r²SCAN run on NaRh₄Ge₆ in I4̄2m finished: formation enthalpy = -0.43 eV per atom